First-principles data

With rVV10, we obtain for GaAlS2Se (space group Cm) a min. optical phonon freq. at Γ (imag. as negative) of 87.74 cm^-1.